First-principles data

crystal; space group; case; functional; remark; surface formation energy [J/m²]
TaVWSi6; Fmm2; (010) surface, 7.9 Å film; HSE06; doubtful: it includes the strain energy of another functional's geometry; 2.33